Calculated properties

VGaO₂ [R3̄m, #166] by r2SCAN+rVV10 -> D(E) averaged from about 0.2 eV below to about 0.2 eV above E_F 0.649 states/eV per atom, Fermi-surface average of v_F 3.045 10⁵ m/s
Ti₅Mo [P3̄m1, #164] by MS0 -> D(E) averaged from about 0.2 eV below to about 0.2 eV above E_F 1.784 states/eV per atom
Ba2Pt3CuSn4 [P-4m2], +4.5% uniaxial strain along [001], other dimensions held by HISS+SOC -> D(E) averaged from about 0.2 eV below to about 0.2 eV above E_F 0.416 states/eV per atom
UAsTe [P4/nmm], +4.5% biaxial strain in the (001) plane, other dimensions held by hybrid DFT (HSE06) -> D(E) averaged from about 0.2 eV below to about 0.2 eV above E_F 0.718 states/eV per atom, spin polarization near the Fermi level 77.56 %, maximum atom-resolved spin moment 2.425 μ_B, strain energy E_s 61.02 meV atom⁻¹, mean in-plane stress (negative in compression) 6.394 GPa; vs experimental value: unstrained UAsTe (UGeTe type, I4/mmm): ordered moment = 1.6 μB (for U)